Computed values

hexagonal TiB2, dilute Au solute by GGA-PBEsol → E_sol(Au) 4.16 eV, enthalpy of solution of Au at saturation 4.16 eV, Au impurity relaxation volume Ω_rel 5.6 Å³
GaCo8 in I4/mmm, dilute Au solute by r2SCAN meta-GGA → E_sol(Au) 0.75 eV, enthalpy of solution of Au at saturation 0.81 eV, Au impurity relaxation volume Ω_rel 4.3 Å³
Ir3Si2 in P-3m1, dilute Au solute by r2SCAN meta-GGA → E_sol(Au) 1.18 eV, enthalpy of solution of Au at saturation 1.18 eV, Au impurity relaxation volume Ω_rel 4.4 Å³